Computed values

At the DD-r²SCAN level, a Re atom occupying a Zr lattice site (ReZr) in monoclinic ZrO₂ (net magnetization 1 μB (q = -2), 0 μB (q = -3)) (remark: one charge is never the lowest (negative U); the spin is unsure; the host also self-traps holes; such values missed their lab check) shows a vertical optical emission energy, defect to valence band, charge -3 before capture of 4.24 eV.
At the DD-r²SCAN level, an Ir interstitial (Irᵢ) in β-Si₃N₄ (spin state with total moment 1 μB for defect charge -2 and 0 μB for defect charge -3, metastable form of the defect at charge -3) (remark: one charge is never the lowest (negative U); such values missed their lab check) shows a vertical transition energy for radiative electron capture, initial charge state -2 of 1.09 eV, a vertical optical transition energy for electron ionization at q = -3 of 2.55 eV, a vertical optical emission energy, defect to valence band, charge -3 before capture of 4.40 eV and a vertical valence-band-to-defect transition energy, initial charge -2 of 5.86 eV.
At the HISS level, interstitial F in monoclinic HfO2 [P21/c] (net spin 2 μB at charge +1 and 1 μB at charge 0, in a metastable form at charge +1) (remark: the same atoms are lower as another defect; such values missed their lab check) shows a vertical transition energy for radiative electron capture, initial charge state +1 of 4.32 eV.
At the HSE06 hybrid DFT level, Pt on Ga's site in β-Ga2O3 [C2/m] (on the Ga site with 6 O neighbours at a mean 2.00 Å, net spin 1 μB at charge 0 and 0 μB at charge -1) (remark: a lower electronic state was found; the host also self-traps holes; such energies were too low in their lab check) shows a vertical optical emission energy, defect to valence band, charge -1 before capture of 2.56 eV.
According to DD-r²SCAN, S on Si's site in 4H-SiC [P63mc] (on the quasi-cubic site of Si, net spin 0 μB at charge +2 and 1 μB at charge +1) (remark: the same atoms are lower as another defect; such values missed their lab check) has a vertical transition energy for radiative electron capture, initial charge state +2 of 0.49 eV, a vertical optical transition energy for electron ionization at q = +1 of 2.69 eV, a vertical optical emission energy, defect to valence band, charge +1 before capture of 0.81 eV and a vertical valence-band-to-defect transition energy, initial charge +2 of 3.01 eV.
At the HSE06 hybrid DFT level, a Cr atom occupying a Ga lattice site (CrGa) in GaN (net magnetization 2 μB (q = +1), 3 μB (q = 0)) (remark: such energies were too low in their lab check) shows a vertical transition energy for radiative electron capture, initial charge state +1 of 0.42 eV, a vertical optical transition energy for electron ionization at q = 0 of 1.95 eV, a vertical optical emission energy, defect to valence band, charge 0 before capture of 1.26 eV and a vertical valence-band-to-defect transition energy, initial charge +1 of 2.80 eV.
According to HSE06 hybrid DFT, a substitutional Ag dopant (AgGe) in Ge (net magnetization 0 μB (q = +1), 1 μB (q = 0)) (remark: the spin is unsure; such energies were too low in their lab check) has a vertical transition energy for radiative electron capture, initial charge state +1 of 0.68 eV, a vertical optical transition energy for electron ionization at q = 0 of 0.76 eV and a vertical valence-band-to-defect transition energy, initial charge +1 of 0.11 eV.
According to r2SCAN meta-GGA, interstitial Au in alpha-Al2O3 [R-3c] (net spin 0 μB at charge +1 and 1 μB at charge 0, in a metastable form at charge +1) (remark: one charge is never the lowest (negative U); such energies were too low in their lab check) has a vertical transition energy for radiative electron capture, initial charge state +1 of 1.13 eV, a vertical optical transition energy for electron ionization at q = 0 of 3.84 eV, a vertical optical emission energy, defect to valence band, charge 0 before capture of 3.31 eV and a vertical valence-band-to-defect transition energy, initial charge +1 of 6.02 eV.
According to DD-r²SCAN, a Pt atom occupying a Hf lattice site (PtHf) in HfZrO₄ [Pc] (net magnetization 1 μB (q = -5), 0 μB (q = -6)) (remark: it has rearranged away from the named sites; one charge is never the lowest (negative U); an unsure charge correction; the host also self-traps holes; such values missed their lab check) has a vertical optical emission energy, defect to valence band, charge -6 before capture of 3.55 eV and a vertical valence-band-to-defect transition energy, initial charge -5 of 5.72 eV.
At the r2SCAN meta-GGA level, the F-vacancy pair (Fᵢ–V_Si) in Si (net magnetization 0 μB (q = +1), 1 μB (q = 0)) (remark: such energies were too low in their lab check) shows a vertical transition energy for radiative electron capture, initial charge state +1 of 0.52 eV, a vertical optical transition energy for electron ionization at q = 0 of 0.74 eV and a vertical valence-band-to-defect transition energy, initial charge +1 of 0.25 eV.
At the HISS level, Ag on Ti's site in rutile TiO2 [P42/mnm] (net spin 0 μB at charge -1 and 1 μB at charge -2, in a metastable form at charge -2) (remark: the spin is unsure; a lower electronic state was found; depends on the cell's size; such values missed their lab check) shows a vertical transition energy for radiative electron capture, initial charge state -1 of 1.37 eV and a vertical optical transition energy for electron ionization at q = -2 of 3.85 eV.
At the HSE06 hybrid DFT level, the vacancy-As pair (VO–AsSi) in α-quartz SiO₂ [P3₂21] (spin state with total moment 1 μB for defect charge +2 and 0 μB for defect charge +1, metastable form of the defect at charge +2) (remark: such energies were too low in their lab check) shows a vertical transition energy for radiative electron capture, initial charge state +2 of 5.87 eV and a vertical valence-band-to-defect transition energy, initial charge +2 of 1.95 eV.
At the DD-r²SCAN level, a Mo atom occupying an In lattice site (MoIn) in c-In₂O₃ (In site, CN = 6 (O), d_avg = 2.19 Å, M = 0 μB (q = +3), 1 μB (q = +2)) (remark: such values missed their lab check) shows a vertical transition energy for radiative electron capture, initial charge state +3 of 0.64 eV and a vertical optical transition energy for electron ionization at q = +2 of 2.52 eV.